rock-salt TiN [Fm-3m], -2% biaxial strain in the (110) plane by PET-MAD-S 1.6 (machine-learned potential) => energy relative to the unstrained structure 12.05 meV/atom, average in-plane normal stress (+ tensile, − compressive) -10.42 GPa
ZrMoCN [P3m1], -3% uniaxial strain along [0001] by LDA (remark: doubtful) => energy relative to the unstrained structure 9.993 meV/atom
tetragonal NaZnP [#129], +3% axial strain in the [001] direction by PET-OMAD-S (machine-learned potential) => energy relative to the unstrained structure 2.991 meV/atom, uniaxial stress σ (positive in tension) 1.636 GPa
3R-MoS2 [R3m], +1.5% biaxial strain in the (0001) plane by LDA => energy relative to the unstrained structure 6.850 meV/atom, average in-plane normal stress (+ tensile, − compressive) 4.274 GPa
rhombohedral BiSb3Te6 [#160], ε_biax = -4.5% in the (0001) plane by PBE+D3(BJ) => energy relative to the unstrained structure 30.60 meV/atom, average in-plane normal stress (+ tensile, − compressive) -3.138 GPa
tetragonal Ba2HgZnO4 [#123], ε_biax = +1% in the (001) plane by PBE+D3 => energy relative to the unstrained structure 1.946 meV/atom, average in-plane normal stress (+ tensile, − compressive) 1.585 GPa
Sc2InHf2N5 [R-3m], -2% uniaxial strain along [11-20] by MACE-MPA-0 (machine-learned potential) => energy relative to the unstrained structure 5.249 meV/atom, uniaxial stress σ (positive in tension) -6.295 GPa
monoclinic SiGe5N8 [#6], +0.75% [010]/[001] shear strain by PET-MAD-S 1.6+D3(BJ) (machine-learned potential) => energy relative to the unstrained structure 0.157 meV/atom, stress in shear 0.568 GPa
tetragonal CdZn4Se5 [#119], ε_biax = -1.2% in the (001) plane by Stillinger-Weber (force field) => energy relative to the unstrained structure 2.124 meV/atom, average in-plane normal stress (+ tensile, − compressive) -1.185 GPa
orthorhombic La2Ni2Ga3Al [#38], ε_biax = +3% in the (010) plane by MACE-MPA-0 (machine-learned potential) => energy relative to the unstrained structure 16.59 meV/atom, average in-plane normal stress (+ tensile, − compressive) 4.138 GPa
tetragonal HfTiN2 [#123], +3% [110]/[001] shear strain by SevenNet-0 (machine-learned potential) => energy relative to the unstrained structure 2.399 meV/atom, stress in shear 2.397 GPa
cubic SnTe, ε_biax = +2% in the (001) plane by WC => energy relative to the unstrained structure 10.42 meV/atom, average in-plane normal stress (+ tensile, − compressive) 2.484 GPa
hexagonal TiCu [#187], ε_biax = -1.6% in the (0001) plane by MACE-MPA-0 (machine-learned potential) => energy relative to the unstrained structure 5.141 meV/atom, average in-plane normal stress (+ tensile, − compressive) -3.713 GPa
orthorhombic WMoGe2Si2 [#38], ε_biax = +2% in the (001) plane by PBE => energy relative to the unstrained structure 14.65 meV/atom, average in-plane normal stress (+ tensile, − compressive) 7.844 GPa
mohite (Cu2SnS3), biaxially strained by -3% in the (001) plane, cell otherwise fixed by PET-MAD-S 1.6 (machine-learned potential) => energy relative to the unstrained structure 20.48 meV/atom, average in-plane normal stress (+ tensile, − compressive) -5.810 GPa
BiSbTe3, two-dimensional crystal, in-plane ε_xx = ε_yy = -3% by r²SCAN+D4 => energy relative to the unstrained structure 15.83 meV/atom, avg. in-plane σ_2D (tension > 0) -2.726 N/m
RuIr [P4/mmm], +2.25% biaxial strain in the (001) plane, other dimensions held by MACE-MPA-0 (machine-learned potential) => energy relative to the unstrained structure 37.22 meV/atom, average in-plane normal stress (+ tensile, − compressive) 17.43 GPa
rhombohedral LiBiCl6 [#148], +1% axial strain in the [0001] direction by PBE => energy relative to the unstrained structure 0.146 meV/atom, uniaxial stress σ (positive in tension) 0.189 GPa
trigonal In2AlSb2As [#156], biaxially strained by +2.4% in the (0001) plane, cell otherwise fixed by PBEsol => energy relative to the unstrained structure 11.44 meV/atom, average in-plane normal stress (+ tensile, − compressive) 2.633 GPa
InGaN2 [P3m1], +1.5% biaxial strain in the (10-10) plane, other dimensions held by GFN1-xTB (tight binding) => energy relative to the unstrained structure 4.174 meV/atom, average in-plane normal stress (+ tensile, − compressive) 2.909 GPa
Ga6Al2NP7 [Pm], +0.8% biaxial strain in the (100) plane by MACE-MPA-0+D3(BJ) (machine-learned potential) => energy relative to the unstrained structure 1.225 meV/atom, average in-plane normal stress (+ tensile, − compressive) 1.283 GPa
monoclinic Fe6Co [#12], -1.5% axial strain in the [001] direction by PET-OMat-S (machine-learned potential) => energy relative to the unstrained structure 2.043 meV/atom, uniaxial stress σ (positive in tension) -3.941 GPa
tetragonal Pb2SnTiO6 [#87], ε_biax = -1% in the (100) plane by PET-MAD-S 1.6 (machine-learned potential) => energy relative to the unstrained structure 2.450 meV/atom, average in-plane normal stress (+ tensile, − compressive) -3.141 GPa
Rb2Zn3GeAs4 [C222], -2% biaxial strain in the (001) plane by PBEsol => energy relative to the unstrained structure 3.263 meV/atom, average in-plane normal stress (+ tensile, − compressive) -1.049 GPa